At the DFT (PBEsol) level, the MgRhSb (110) surface in F-43m, #216 (13.1 Å film) shows a surface energy σ of 1.07 J/m^2. According to SevenNet-l3i5+D3(BJ) (machine-learned potential), the LaScO3 (001) surface in P21/m, #11 (12.8 Å film) has a surface energy σ of 0.79 J/m^2. At the DFT (PBEsol) level, the ScAgAs2 (101) surface in P4/nmm, #129 (10.7 Å film) shows a surface energy σ of 1.19 J/m^2. According to AM05, the Ag2ClBr (100) surface in Fmm2, #42 (5.6 Å film) (remark: doubtful: it includes the strain energy of another functional's geometry) has a surface energy σ of 0.11 J/m^2. At the PET-OMat-S (machine-learned potential) level, the BaRh2Zn (11-20) surface in R-3m, #166 (6.6 Å film) shows a surface energy σ of 0.92 J/m^2. According to r2SCAN meta-GGA, the V2MoAu (110) surface in P4/mmm, #123 (4.4 Å film) has a surface energy σ of 2.02 J/m^2. According to SOGGA, the Pt2NiGe4 (11-20) surface in R-3m, #166 (9.8 Å film) (remark: doubtful: it includes the strain energy of another functional's geometry) has a surface energy σ of 1.22 J/m^2. According to PET-OMat-S (machine-learned potential), the CaCoMnGe2 (100) surface in I-4m2, #119 (5.9 Å film) has a surface energy σ of 1.28 J/m^2.